Simulation summary

a silicon dangling bond bonded to three N with P substituted for the silicon atom, near the interface of Si3N4 on the polar faces of Al0.25Ga0.75N (5.1 Å into the amorphous Si3N4 from interface 2, the N face, (000-1), of Al0.25Ga0.75N against Si3N4) was studied in HSE (remark: one site in one model; a metastable level; a nearby site is lower; a lower state of another sort isn't counted; this method missed its lab check), where its defect transition level (+1/0) above E_V of Al0.25Ga0.75N equals 1.17 eV. a •N≡Ga3 dangling bond with an added F, near the interface of SiO2 on polar-face Al0.25Ga0.75N (1.1 Å into the Al0.25Ga0.75N from interface 2, the N face, (000-1), of Al0.25Ga0.75N against SiO2) was studied in HISS (remark: one site in one model; a lower structure may be missing; the passivant doesn't stay bonded at the defect; the defect moves or rebonds away from this site; the same calculation in HSE06 missed its lab check), where its defect transition level (-1/-2) above E_V of Al0.25Ga0.75N equals 2.89 eV. interstitial O near the interface of Al2O3 on Al0.25Ga0.75N(0001) (5.9 Å into the Al0.25Ga0.75N from interface 1, the Ga face, (0001), of Al0.25Ga0.75N against Al2O3, bonded to 1 Al + 3 Ga at charge +2, bonded to 1 Al + 2 Ga at charge -2) was studied in r²SCAN (remark: one site in one model; a metastable level in HSE06; includes a wider rearrangement of the stack; the defect moves or rebonds away from this site; the same calculation in HSE06 missed its lab check), where its defect transition level (+2/+1) above E_V of Al0.25Ga0.75N equals 1.08 eV and its defect transition level (+1/0) above E_V of Al0.25Ga0.75N equals 1.09 eV.